{"compound": "alpha-Al₂O₃", "space_group": "R-3c", "system": "pair made of Cu at an interstitial site and Ga at the Al position (Cuᵢ–Ga_Al), charge +2, spin 1/2, about C1 symmetry, nucleus: O with 1 Cu at 1.91 Å and 4 Al at 1.91 to 2.09 Å, 1.91 Å from the atom with the most spin", "method": "r²SCAN on HSE06 geometries", "remark": "in a test radical the isotropic part was over 25% off the all-electron value", "a_iso(¹⁷O) [MHz]": -41.7, "anisotropic part b of the ¹⁷O hyperfine interaction (A∥ = a_iso + 2b) [MHz]": -18.9}
{"compound": "monoclinic HfO2", "space_group": "P21/c", "system": "Mg on Hf's site next to Nb on Hf's site, charge -2, spin 1/2, about C1 symmetry, nucleus: O with 3 Hf at 2.15 to 2.25 Å and 1 Nb at 2.18 Å, 2.18 Å from the atom with the most spin", "method": "DD-PBE0 on HSE06 geometries", "a_iso(¹⁷O) [MHz]": 1.71, "anisotropic part b of the ¹⁷O hyperfine interaction (A∥ = a_iso + 2b) [MHz]": -3.87, "¹⁷O NQCC [MHz]": -1.07, "net spin within the atom's Voronoi cell [electrons]": 0.036}
{"compound": "hafnon (HfSiO₄)", "system": "pair made of F at the O position and B at the Si position (FO–BSi), charge +1, spin 1/2, about Cs symmetry, nucleus: O with 1 Si at 1.63 Å and 2 Hf at 2.09 to 2.34 Å, 2.85 Å from the atom with the most spin, mean of 2 alike", "method": "r²SCAN on HSE06 geometries", "remark": "in a test radical the isotropic part was over 25% off the all-electron value", "a_iso(¹⁷O) [MHz]": -4.67, "anisotropic part b of the ¹⁷O hyperfine interaction (A∥ = a_iso + 2b) [MHz]": -4.81}
{"compound": "alpha-quartz SiO₂", "space_group": "P3₂21", "system": "Hg at the Si position (HgSi), charge -1, spin 1/2, about C2 symmetry, nucleus: O with 2 Si at 1.60 to 1.63 Å, 4.66 Å from the atom with the most spin, mean of 2 alike", "method": "r²SCAN on HSE06 geometries", "remark": "in a test radical the isotropic part was over 25% off the all-electron value", "a_iso(¹⁷O) [MHz]": -8.76, "anisotropic part b of the ¹⁷O hyperfine interaction (A∥ = a_iso + 2b) [MHz]": -2.28}
{"compound": "HfZrO4", "space_group": "Pc", "system": "C on O's site next to La on Hf's site, polar orthorhombic phase, Hf and Zr in alternate (001) planes, charge 0, spin 1/2, on the O site with 2 Hf and 2 Zr at a mean 2.19 Å, about C1 symmetry, nucleus: O with 2 Hf at 2.13 to 2.24 Å and 2 Zr at 2.17 to 2.41 Å, 2.55 Å from the atom with the most spin", "method": "DD-PBE0 on HSE06 geometries", "remark": "this charge is never the stable one", "a_iso(¹⁷O) [MHz]": -16.9, "anisotropic part b of the ¹⁷O hyperfine interaction (A∥ = a_iso + 2b) [MHz]": -6.97, "¹⁷O NQCC [MHz]": -1.09, "net spin within the atom's Voronoi cell [electrons]": 0.044}
{"compound": "MgO", "space_group": "Fm-3m", "system": "pair made of Sc at the Mg position and F at the O position (ScMg–FO), charge 0, spin 1, about Cs symmetry, nucleus: O with 5 Mg at 2.05 to 2.11 Å and 1 Sc at 2.26 Å, 2.26 Å from the atom with the most spin", "method": "DD-PBE0 on HSE06 geometries", "remark": "the ground state is unsure", "a_iso(¹⁷O) [MHz]": -6.20, "anisotropic part b of the ¹⁷O hyperfine interaction (A∥ = a_iso + 2b) [MHz]": -0.96, "¹⁷O NQCC [MHz]": -0.41, "net spin within the atom's Voronoi cell [electrons]": 0.032}
{"compound": "bixbyite In₂O₃", "space_group": "Ia-3", "system": "pair made of interstitial O and Sn at the In position (Oᵢ–Sn_In), charge 0, spin 1/2, on the In site with 6 O at a mean 2.19 Å, about C1 symmetry, nucleus: O with 4 In at 2.08 to 2.25 Å, 2.52 Å from the atom with the most spin", "method": "HSE06", "remark": "this charge is never the stable one", "a_iso(¹⁷O) [MHz]": -6.52, "anisotropic part b of the ¹⁷O hyperfine interaction (A∥ = a_iso + 2b) [MHz]": -4.87, "¹⁷O NQCC [MHz]": 1.19, "η_Q": 0.34, "net spin within the atom's Voronoi cell [electrons]": 0.025, "s-orbital spin population in the atom's PAW sphere [electrons]": 0.001}
{"compound": "monoclinic ZrO2", "space_group": "P21/c", "system": "Ge on Zr's site next to Hf on Zr's site, charge +1, spin 1/2, about C1 symmetry, nucleus: O with 1 Hf at 2.13 Å and 2 Zr at 2.21 to 2.22 Å, with the most spin", "method": "DD-PBE0 on HSE06 geometries", "a_iso(¹⁷O) [MHz]": -45.3, "anisotropic part b of the ¹⁷O hyperfine interaction (A∥ = a_iso + 2b) [MHz]": -115, "¹⁷O NQCC [MHz]": -12.2, "net spin within the atom's Voronoi cell [electrons]": 0.741}
{"compound": "wurtzite ZnO", "system": "pair made of Ga at the Zn position and Ag at the Zn position (GaZn–AgZn), charge +1, spin 1/2, about C1 symmetry, nucleus: O with 3 Zn at 1.97 to 1.99 Å and 1 Ag at 2.15 Å, 2.15 Å from the atom with the most spin", "method": "PBEsol on HSE06 geometries", "a_iso(¹⁷O) [MHz]": -33.9, "anisotropic part b of the ¹⁷O hyperfine interaction (A∥ = a_iso + 2b) [MHz]": -27.7, "¹⁷O NQCC [MHz]": -2.65, "net spin within the atom's Voronoi cell [electrons]": 0.175}
{"compound": "α-quartz GeO2", "space_group": "P3121", "system": "Al on Ge's site next to Y on Ge's site, charge -1, spin 1/2, about C1 symmetry, nucleus: O with 1 Al at 1.81 Å and 1 Y at 2.22 Å, with the most spin", "method": "PBEsol on HSE06 geometries", "a_iso(¹⁷O) [MHz]": -20.8, "anisotropic part b of the ¹⁷O hyperfine interaction (A∥ = a_iso + 2b) [MHz]": -103, "¹⁷O NQCC [MHz]": -12.4, "net spin within the atom's Voronoi cell [electrons]": 0.723}
{"compound": "beta-Ga2O3", "space_group": "C2/m", "system": "Fe on Ga's site next to Zr on Ga's site, charge +1, spin 5/2, on the Ga site with 6 O at a mean 2.00 Å and the Ga site with 6 O at a mean 2.00 Å, about C1 symmetry, nucleus: O with 3 Ga at 1.87 to 2.10 Å and 1 Fe at 2.05 Å, 2.05 Å from the atom with the most spin", "method": "PBEsol on HSE06 geometries", "a_iso(¹⁷O) [MHz]": -9.90, "anisotropic part b of the ¹⁷O hyperfine interaction (A∥ = a_iso + 2b) [MHz]": -2.99, "¹⁷O NQCC [MHz]": -2.54, "net spin within the atom's Voronoi cell [electrons]": 0.107}
{"compound": "tetragonal SrTiO₃", "system": "Re at the Ti position (ReTi), charge +2, spin 1/2, about C1 symmetry, nucleus: O with 1 Re at 1.96 Å, 1 Ti at 1.99 Å and 2 Sr at 2.73 to 2.80 Å, 1.96 Å from the atom with the most spin", "method": "DD-PBE0 on HSE06 geometries", "remark": "some of the distortion may be the host's own", "a_iso(¹⁷O) [MHz]": -0.96, "anisotropic part b of the ¹⁷O hyperfine interaction (A∥ = a_iso + 2b) [MHz]": -8.84, "¹⁷O NQCC [MHz]": -2.90, "net spin within the atom's Voronoi cell [electrons]": 0.061}